First-principles data

| crystal | system | theory | remark | result |
|---|---|---|---|---|
| Ge on Ga's site with added H near the interface of Al2O3 on cation-terminated In0.5Ga0.5As(001) | d = 3.6 Å into In0.5Ga0.5As, measured from interface 1 (Al2O3 on the upper, cation-terminated (001) face of In0.5Ga0.5As) | HSE | one site in one model; a metastable level; this method missed its lab check | (+1/0) charge transition level above the VBM of In0.5Ga0.5As 0.14 eV |
| vacant In site close to the coherent, pseudomorphic In0.5Ga0.5As/InP(001) interface | 3.7-Å depth into InP relative to interface 1, bonded to 4 P atoms | TASK | one site in one model; the defect moves or rebonds away from this site; the same calculation in HSE06 missed its lab check | (+1/-3) charge transition level above the VBM of In0.5Ga0.5As 0.43 eV |